Simulation summary

crystal & symmetry & system & expt. & method & remark & static permittivity \\
\hline
Na$_{2}$FBr & R$\bar{3}$m, No. 166 & - & - & DFT (PBEsol) & - & 8.8 \\
GaAlN2 & R-3m & -2% biaxial strain in the (0001) plane & - & DFT (PBEsol) & - & 25.2 \\
NaMgAs & P4/nmm, No. 129 & at 1 GPa & - & DFT (PBEsol) & doubtful & 16.0 \\
ordered Ge$_{0.5}$Si$_{0.5}$O$_{2}$ & Cmmm, No. 65 & under biaxial strain of +1% in the (001) plane & - & DFT (PBEsol) & - & 13.0 \\
rhombohedral perovskite KNbO$_{3}$ & - & - & KNbO3 (Amm2): static permittivity 1000 (component relevant to r42) & DFT (PBEsol) & - & 44.8 \\
InGa$_{5}$P$_{5}$As & P3m1, No. 156 & uniaxial [0001] strain of +1% & - & DFT (PBE) & doubtful & 14.1 \\
HgMgS2 & P3m1 & +2% uniaxial strain along [0001] & - & DFT (PBE) & doubtful & 12.9 \\
Sr$_{3}$PbF$_{8}$ & Pm$\bar{3}$m, No. 221 & lattice fixed to that of Ca$_{3}$PbF$_{8}$ & - & DFT (PBE) & - & 7.6 \\
InAl$_{2}$N$_{3}$ & P6$_{3}$mc, No. 186 & - & - & DFT (PBEsol) & doubtful & 10.2 \\
InF$_{3}$ & Pm$\bar{3}$m, No. 221 & lattice fixed to that of ScF$_{3}$ & - & DFT (PBE) & doubtful & 8.4 \\
CaCl$_{2}$ & Fm$\bar{3}$m, No. 225 & under +2.25% shear between [110] and [001] & unstrained CaCl2 (deformed rutile, Pnnm): static permittivity 10.5 & DFT (PBEsol) & - & 9.8 \\
O3-NaScO2 & R-3m & -1.5% biaxial strain in the (0001) plane & - & DFT (PBEsol) & - & 14.6 \\
β-SiC & - & under +3% shear between [001] and [110] & unstrained SiC (3C, F-43m): static permittivity 9.7 (298 K) & DFT (PBE) & - & 10.4 \\
ordered Sc$_{0.25}$In$_{0.375}$Al$_{0.375}$N & Cmm2, No. 35 & - & - & DFT (PBE) & - & 11.7 \\
ordered Zr$_{0.5}$Ti$_{0.5}$O$_{2}$ & I4$_{1}$/a, No. 88 & - & Zr0.5Ti0.5O2 (alpha-PbO2 type, Pbcn): static permittivity 42.4 (ceramic, at 8.3 GHz) & DFT (PBEsol) & - & 33.3 \\
diamond (C) & - & - & static permittivity 5.7 (diamond, CVD) & PBE+D4 & - & 5.8 \\